Calculated properties

Boltzmann equation in r²SCAN gives rhombohedral LiB2O3F (space group R3) (temperature: 300) a mode-averaged phonon linewidth normalized by frequency at room temperature with the r2SCAN meta-GGA of 10.2 %. Boltzmann equation in r²SCAN gives Cs5TaCu2P4 (space group P21/c) (temperature: 300) a mode-averaged phonon linewidth normalized by frequency at room temperature with the r2SCAN meta-GGA of 8.7 %. Boltzmann equation in r²SCAN gives monoclinic Li3Zn2SbO6 (space group C2/m) (temperature: 300) a mode-averaged phonon linewidth normalized by frequency at room temperature with the r2SCAN meta-GGA of 13.1 %. Boltzmann equation in r²SCAN predicts that tetragonal Li4UO5 (space group I4/m) (temperature: 300) has a mode-averaged phonon linewidth normalized by frequency at room temperature with the r2SCAN meta-GGA of 11.7 %. Boltzmann equation in r²SCAN gives monoclinic Ba8CaTe3O18 (space group C2/c) (temperature: 300) a mode-averaged phonon linewidth normalized by frequency at room temperature with the r2SCAN meta-GGA of 3.9 % and an off-diagonal share of κ_lat at room temperature with the r2SCAN meta-GGA of 54 %. r2SCAN gives Zn3GaRhO6 (space group R3m) a mode-averaged phonon linewidth normalized by frequency at room temperature with the r2SCAN meta-GGA of 1.0 %, a Λ at κ_cum/κL = 0.5 (r2SCAN phonon BTE, 300 K) of 69.1 nm and an average LTC at room temperature excluding isotope scattering, from r2SCAN Boltzmann transport calculations of 30.44 W/m·K.